formula  symmetry  case  functional  result
SnGeS₄  -  free-standing 2D crystal, uniaxial strain of -1% in the sheet plane, transverse to the shortest primitive vector  DFT (PBE)  unit-cell parameter a 3.579 Å; lattice parameter b 6.136 Å; mean NN distance 2.466 Å; distance between the outermost atomic planes 2.916 Å; d_min(S–first shell) 2.431 Å; maximum distance from S to its first-shell neighbors 2.567 Å
Mg2Cd2ZnHgTe6  P1  C2 order with 75% unlike pairs  r2SCAN+D4  calculated energy gap 1.38 eV